Q: What does GGA-PBEsol give for CoRu3Cu2Al6 (I4mm)?
A: The formation energy per atom is -0.54 eV atom⁻¹.

Q: What does AM05 give for RuBiSb (P21/c) (remark: doubtful: it includes the strain energy of another functional's geometry)?
A: The formation energy per atom is 0.00 eV atom⁻¹.

Task: estimate the GGA-PBEsol result for LiAgAlGaS₄ (No. 82).
Answer: formation energy per atom -0.91 eV atom⁻¹

Task: estimate the vdW-DF-cx result for Zn3V2O8 (Cmce) (remark: doubtful: it includes the strain energy of another functional's geometry).
Answer: formation energy per atom -2.25 eV atom⁻¹

Task: estimate the MACE-MPA-0 (machine-learned potential) result for ordered Hf₀.₅Ti₀.₅MoN (No. 74).
Answer: formation energy per atom -1.12 eV atom⁻¹

Q: What does GAM give for NiGe2 (Fm-3m) (remark: doubtful: it includes the strain energy of another functional's geometry)?
A: The formation energy per atom is -0.11 eV atom⁻¹.

Q: What does r²SCAN give for SnGeCSi₅ (No. 16)?
A: The formation energy per atom is 0.32 eV atom⁻¹.

Q: What does SevenNet-0+D3(BJ) (machine-learned potential) give for Zn2CdHgTeSe3 (Cm)?
A: The formation energy per atom is -0.46 eV atom⁻¹.

Q: What does rSCAN give for BaPbCa₂SbBiS (No. 107)?
A: The formation energy per atom is -1.18 eV atom⁻¹.

Q: What does PET-OMat-S (machine-learned potential) give for WRu₃SiGe (No. 139)?
A: The formation energy per atom is -0.27 eV atom⁻¹.

Task: estimate the HSE result for Hf6ZnSn2 (P-62m) (remark: doubtful: it includes the strain energy of another functional's geometry).
Answer: formation energy per atom -0.32 eV atom⁻¹

Q: What does HSE give for Fe2CoPt (I-4m2) (remark: doubtful: it includes the strain energy of another functional's geometry)?
A: The formation energy per atom is -0.24 eV atom⁻¹.

Q: What does DFT-LDA give for BaInAs (No. 62) (remark: doubtful: it includes the strain energy of another functional's geometry)?
A: The formation energy per atom is -0.89 eV atom⁻¹.

Task: estimate the RPA@r2SCAN result for Li₂TiTeO₆ (No. 146).
Answer: formation energy per atom -2.15 eV atom⁻¹

Q: What does PET-OMat-S (machine-learned potential) give for TiWCoRu5Al4 (Pmm2)?
A: The formation energy per atom is -0.58 eV atom⁻¹.

Q: What does PET-OMAD-S (machine-learned potential) give for MgAu₈Al₂ (No. 12)?
A: The formation energy per atom is -0.34 eV atom⁻¹.

Q: What does MACE-MPA-0 (machine-learned potential) give for HfTa₂WC₄ (No. 10)?
A: The formation energy per atom is -0.57 eV atom⁻¹.

Q: What does GGA-PBEsol give for Mg2Rh2Si (P4/mbm)?
A: The formation energy per atom is -0.65 eV atom⁻¹.

Task: estimate the r²SCAN result for ordered Hf₀.₅Zr₃.₅V₃Fe₃W₂ (No. 160).
Answer: formation energy per atom -0.06 eV atom⁻¹

Task: estimate the MACE-MPA-0 (machine-learned potential) result for Zn4Al (R-3m).
Answer: formation energy per atom 0.03 eV atom⁻¹

Q: What does r²SCAN give for Ba₄Al₄P₄ON (No. 65)?
A: The formation energy per atom is -1.13 eV atom⁻¹.

Q: What does vdW-DF-cx give for ordered Mg₀.₄Cd₀.₅Hg₀.₁Te (No. 21) (remark: doubtful: it includes the strain energy of another functional's geometry)?
A: The formation energy per atom is -0.48 eV atom⁻¹.

Task: estimate the SevenNet-0 (machine-learned potential) result for LuScTa₂O₈ (No. 3).
Answer: formation energy per atom -3.29 eV atom⁻¹

Task: estimate the HSE result for WIr₂Co (No. 40) (remark: doubtful).
Answer: formation energy per atom -0.30 eV atom⁻¹

Task: estimate the rVV10 result for a two-dimensional (2D) nanosheet of TiMoSeTe₃ (No. 12) (layer count 1).
Answer: formation energy per atom -0.32 eV atom⁻¹

Q: What does r²SCAN give for Mg₄NbPd₅ (No. 123)?
A: The formation energy per atom is -0.62 eV atom⁻¹.

Q: What does GGA-PBEsol give for Sc₃Co₂RhPt₆ (No. 12)?
A: The formation energy per atom is -0.81 eV atom⁻¹.

Q: What does r²SCAN give for Y₄Po₃Te (No. 221)?
A: The formation energy per atom is -1.23 eV atom⁻¹.

Task: estimate the r²SCAN result for Sc₆ZnSb₂ (No. 189).
Answer: formation energy per atom -0.67 eV atom⁻¹

Q: What does MACE-MPA-0 (machine-learned potential) give for LaPdGa (No. 187)?
A: The formation energy per atom is -0.84 eV atom⁻¹.

Task: estimate the PET-OMat-S (machine-learned potential) result for Cu₂HfSe₂Te (No. 12).
Answer: formation energy per atom -0.66 eV atom⁻¹

Task: estimate the optB86b-vdW result for ordered Ag₃In₀.₅Al₀.₅ (No. 148) (remark: doubtful: it includes the strain energy of another functional's geometry).
Answer: formation energy per atom 0.00 eV atom⁻¹